DFT results

r2SCAN+rVV10 gives N adsorbed on clean Rh(111), coverage 8.0 nm⁻² (A = 0.75 nm² per surface cell) (remark: from a provisional projection; r2SCAN+rVV10's magnetism here may be an artefact) a baseline mean ICOHP per surviving Rh–Rh back bond, prior to modification, surface Rh that goes on to bond 1 added N of -1.27 eV and a mean ICOHP of the intact Rh–Rh back bonds after modification, for surface Rh bonded to 1 added N of -1.10 eV.